Calculated properties

We ran r²SCAN on InAs (space group F-43m) (in shear on (110) along [001], other stresses relaxed) and found that its shear component of the Cauchy stress at an imposed shear strain of 1.4% is 0.53 GPa, its shear component of the Cauchy stress at an imposed shear strain of 3.5% is 1.34 GPa, its shear component of the Cauchy stress at an imposed shear strain of 7% is 2.70 GPa, its shear component of the Cauchy stress at an imposed shear strain of 10.5% is 4.02 GPa, its shear component of the Cauchy stress at an imposed shear strain of 14% is 5.33 GPa and its shear component of the Cauchy stress at an imposed shear strain of 17.5% is 6.58 GPa.

When the etch step (*Si)2(*SiBr)SiBr + MeOH(g) → (*Si)2(*SiBr)Si(OCH3) + HBr(g) (MeOH replacing Br) on Br-terminated Si(100)-(2×1) (one Br per dimer atom) (1.18 nm² cell) is calculated with transition-state theory on HSE06-D3(BJ)//r2SCAN+rVV10 with a ωB97M-V cluster correction (remark: r2SCAN+rVV10 missed its lab check on barriers; this method's largest rise lies between other states), the decadic logarithm of the barrier-crossing frequency per vacant site in s⁻¹ from the gas at 1 Torr and 25 °C is -10.5, the decadic logarithm of the barrier-crossing frequency per vacant site in s⁻¹ from the gas at 1 Torr and 250 °C is -5.8, the decadic logarithm of the barrier-crossing frequency per vacant site in s⁻¹ from the gas at 1 Torr and 600 °C is -3.1, the log10 of the elementary-step rate constant in s⁻¹ from the adsorbed state at T = 25 °C is -4.0 and the log10 of the elementary-step rate constant in s⁻¹ from the adsorbed state at T = 250 °C is 1.8.

We ran r2SCAN+rVV10 on silicon dangling bond with two Si neighbors and one O neighbor, near the interface between Si(001) and HfO2 (0.4 Å into the Si from interface 1, the upper (001) face of Si against HfO2, total charge 0, reaction: Si-H + NH3 → Si-NH2 + H2) (remark: one path at one site in one model; not checked against measurements) and found that its energy of the initial state with respect to a lone neutral passivated site and a free NH3 molecule is -0.11 eV and its transition-state energy relative to the isolated neutral passivated site and gas-phase NH3 is 1.37 eV.

We ran r2SCAN+rVV10 on the reaction Zr-O + H2 → Zr-H + H-O of one molecule with one Zr-O bond in Zr2Al2O7 glass (at one 2 Å bond picked for a low product, with the attacked Zr bonded to 6 O, and the leaving O to 3 Zr at angles of 103° and 126° to the bond) (remark: not checked against measurements; a learned potential made the glass; other bonds change too; the search is unsure in glasses with a metal) and found that its relative energy ΔE of the reactant complex (free gas + empty glass = 0) is 0.62 eV.

When interstitial Mn in cubic BAs (space group F-43m) is calculated with r2SCAN with HSE06 band edges (remark: a lower state may be missing; a charge may not be stable), the highest thermodynamically stable charge state is 2 e.

When a Mo(Ti) center in rutile TiO2 (space group P42/mnm, no. 136) (charge 0, spin 1, about C2h symmetry, nucleus: O with 3 Ti at 1.94 to 1.97 Å, 5.44 Å from the atom with the most spin, mean of 2 alike) is calculated with DD-PBE0 on HSE06 geometries, the isotropic part of the ¹⁷O hyperfine tensor is -1.11 MHz, the axial component of the ¹⁷O hyperfine tensor, (A∥ − A_iso)/2 is 0.04 MHz, the ¹⁷O quadrupole coupling constant is 1.41 MHz and the Voronoi spin population of the atom is 0.000 electrons.

When ZnO (P63mc) with Pb on 1.39% of the Zn sites (5.9×10²⁰ cm⁻³) (periodic array of neutral dopants, at the undoped r2SCAN lattice, no spin-orbit coupling) is calculated with TASK on r2SCAN geometries (remark: not checked against measurements), the calculated average in-gap impurity band energy relative to the VBM is 0.58 eV, the calculated lowest energy of the dopant-induced band in the gap, referenced to the top of the valence band is 0.48 eV, the calculated upper limit of the impurity-induced band of gap states above the valence band maximum (VBM) is 0.60 eV, the occupancy of the in-gap impurity band is 100 %, the degree of localisation on Pb of the impurity band in the gap is 23 % and the fraction of the in-gap impurity band localized on the nearest neighbors of Pb is 57 %.

When gaseous GaBr3 (name: gallium tribromide) is calculated with binary-encounter-Bethe (BEB) theory on G0W0 levels//ωB97X-D3(BJ) (remark: this method missed its lab check), the maximum total EI cross section is 14.9 Å².

We ran r2SCAN+rVV10 on a free-standing (001) film of 6 cation layers cut from polar orthorhombic (Pca21) ZrO2 (polar axis c, bare, faces named by its polarization as cut) (remark: this method missed its lab check; the film left that phase as it relaxed, and what it became depends on the search) and found that its cation interlayer relaxation Δd_1,2 vs. bulk (counted from the P+ surface) is 4.7 %, its cation interlayer relaxation Δd_2,3 vs. bulk (counted from the P+ surface) is 4.3 %, its cation interlayer relaxation Δd_4,5 vs. bulk (counted from the P+ surface) is 4.3 % and its cation interlayer relaxation Δd_5,6 vs. bulk (counted from the P+ surface) is 4.7 %.

We ran r2SCAN with half a core hole on an O atom (neighbours In at 2.09 Å (which has 5 O), In at 2.11 Å (5 O), In at 2.35 Å (6 O), In at 2.39 Å (6 O)) in amorphous In-Zn-O with In:Zn = 5:1 (defect-free, quenched sample 2, 1 eV broadening, energy scale calibrated to ZnO's measured peak) (remark: not checked against measurements; a learned potential made the glass) and found that its absolute height of the 1st of 2 peaks in the oxygen K-edge absorption spectrum is 1.22 Mb and its σ_peak (O K-edge, 2nd of 2 peaks) is 1.19 Mb.

When an adsorbed Bi5 cluster on the basal plane of monolayer 1T-SnS2 (lowest form found, unreacted with the surface) is calculated with PBEsol (remark: the same calculation in r2SCAN+rVV10 missed its lab check), the average binding energy per atom of the supported cluster, free-atom reference (positive = bound) is 2.53 eV and the energy to split into supported clusters of 3 and 2 atoms is 2.05 eV.

When an Au(Al) center in Al4Sb3As (space group P-43m, no. 215) (an ordered alloy) is calculated with r2SCAN+rVV10, the Au–As nearest-neighbour bond length for charge +1 is 2.49 Å, the displacement of Au from the lattice site in charge state +1 is 0.22 Å, the Au–As nearest-neighbour bond length for charge -2 is 2.51 Å and the displacement of Au from the lattice site in charge state -2 is 0.11 Å.

We ran RPBE at r2SCAN's lattice on Al on Hf's site next to interstitial H in HfO2 (space group Pca21) (charge 0, C1 symmetry) and found that its H-O bond distance at the defect site is 0.989 Å and its H···O distance from the defect H atom to the nearest acceptor it points toward is 1.769 Å.

We ran HSE06 on Si on N's site with added H near the interface of Si3N4 on the polar faces of GaN (3.9 Å into the GaN from interface 1, the Ga face, (0001), of GaN against Si3N4) (remark: one site in one model; its depth differs with its charge; this method missed its lab check) and found that its isotropic Si-29 hyperfine coupling constant of the atom with the largest spin density, charge state +1 is -377.4 MHz.

We ran ωB97M-V/SMD//B3LYP-D4 on the aqueous cleavage of the Si-Si bond of SiH(OH)2-SiH3 (a cluster model of silicon) by acid hydrolysis with H3O⁺ (3 further explicit waters, etchant at 1 mol/L, direct path with no adduct) (remark: this method missed its lab check; probably too high, as the hydronium must stay beside the bond) and found that its electronic energy of the entrance-channel complex relative to the separated-reactant asymptote is -34.7 kJ mol⁻¹, its electronic energy of the transition state relative to the separated reactants (Si-O forms, Si-Si breaks and 3 H transfers) is 77.2 kJ/mol and its Eel(product complex) − Eel(separated reactants) is -138.0 kJ mol⁻¹.

When Pb on Cd's site in zinc-blende CdTe (space group F-43m) (charge +2) is calculated with r²SCAN, the 4-atom average of the Te net atomic charge (Bader) at 2.9 Å from the defect center is -0.48 e and the 11-atom average of the Cd net atomic charge (Bader) at 4.7 Å from the defect center is 0.59 e.

We ran HSE06 on Al(La)-Vac(O) in hexagonal La2O3 (space group P-3m1, no. 164) (charge +1, spin 1/2, on the O site with 6 La at a mean 2.73 Å, about Cs symmetry, nucleus: La with 7 O at 2.38 to 2.70 Å, 6.15 Å from the atom with the most spin) and found that its Voronoi spin population of the atom is 0.001 electrons.

When the first transition state in the aqueous cleavage of the Si-N bond of Si(NHSiH3)F2-NHSiH3 (a cluster model of silicon nitride) by F⁻ with NH4⁺ (3 further explicit waters, etchant at 1 mol/L, its parts already together, associative path; at this point: Si-F forms) is calculated with ωB97M-V/SMD//B3LYP-D4, the WBI(Si–N_leaving) is 0.81, the intrinsic atomic orbital (IAO) charge on the Si center is 1.94 e, the q_IAO(leaving N) is -1.20 e and the Wiberg bond index of the forming Si–F bond is 0.08.

We ran DD-RSH-CAM on a Na(In) center in AlInP2 (space group P-4m2, no. 115) (remark: not converged with the cell's size; a charge may not be stable) and found that its charge-state transition level (+/0) referenced to the VBM is 0.41 eV and its charge-state transition level (+/0) under the CBM is 1.96 eV.

We ran r2SCAN+rVV10 on the reaction Si-O + HCl → Si-Cl + H-O of one molecule with one Si-O bond in amorphous Zn2SiO4 (at one 1.61 Å bond picked for a low transition state, with the attacked Si bonded to 4 O, and the leaving O to 1 Si and 2 Zn at angles of 100° and 163° to the bond) (remark: this method missed its lab check on reaction energies; a learned potential made the glass; other bonds change too; the search is unsure in glasses with a metal; the molecule splits at another bond first) and found that its energy of reaction from the separated gas molecule and glass, negative when energetically favored is 0.66 eV.

We ran DD-PBE0 on HSE06 geometries on Hf(Al)-Si(Al) in theta-Al2O3 (space group C2/m, no. 12) (charge -1, spin 1/2, on the Al site with 4 O at a mean 1.77 Å and the Al site with 6 O at a mean 1.93 Å, about Cs symmetry, nucleus: O with 3 Al at 1.78 to 1.82 Å, 3.31 Å from the atom with the most spin) and found that its isotropic part of the ¹⁷O hyperfine tensor is -107 MHz, its axial component of the ¹⁷O hyperfine tensor, (A∥ − A_iso)/2 is -10.7 MHz, its ¹⁷O quadrupole coupling constant is 3.46 MHz and its Voronoi spin population of the atom is 0.083 electrons.

We ran RPBE//r2SCAN+rVV10 on the reaction Sc* + 3 F* + Htfac(g) → Sc vacancy + ScF2(tfac)(g) + HF(g) (tfac = trifluoroacetylacetonate) at a top Sc atom (originally bonded to 5 F) on fivefold site on the (100) surface of ScF3 (1.62 nm² cell) (remark: r2SCAN+rVV10 missed its lab check on which materials etch; includes a rearrangement of the surface; the vacancy's form may be peculiar to r2SCAN+rVV10) and found that its overall reaction energy per removed atom is 4.06 eV.

When C on Ge's site next to interstitial F in diamond-cubic Ge (space group Fd-3m) (at the measured lattice, charge -1, C2v symmetry, local vibrational mode: the 3rd highest of 3) is calculated with r²SCAN (remark: the cell may be too small), the ¹²C→¹³C isotope shift of the harmonic frequency for the defect's C atom is -18.3 cm-1.

We ran r2SCAN+rVV10 on the reaction HBr(g) → HBr(surface, split or whole) on previously adsorbate-free (110) face of rutile-structure SnO2 loaded with 4.7 HBr per square nanometer (1.29 nm² cell) (remark: not checked against measurements; sensitive to the slab's thickness) and found that its average ΔE of reaction over the coverage range from zero to the present coverage is -2.16 eV and its average reaction energy from 3.1 per nm² to this coverage is -1.53 eV.